Be4Sn4P6BiSb (space group P1, no. 1) was studied in HSE03, where its computed electronic band gap equals 0.69 eV.
Within r2SCAN+rVV10, Pd at the Co position in Fe7Co2PtNi4 (space group P2/m, no. 10) (site fraction 1/4) is found to have an electronic density of states near the Fermi level (within about 0.4 eV) of 0.681 states/eV per atom, a near-EF spin polarization of -61.95 %, a net spin magnetic moment per cell of 53 Bohr magnetons and a largest single-site spin moment (m_max) of 3.130 Bohr magnetons.
Within r2SCAN+SOC, HfZrMoRh (space group P4mm, no. 99) is found to have an electronic density of states near the Fermi level (within about 0.4 eV) of 0.755 states/eV per atom.
Within r2SCAN+D3(BJ)-ATM, La2Y2Ge2O (100) (space group I4/mmm, no. 139) (slab thickness = 9.1 Å) is found to have a surface energy of 1.17 J/m2.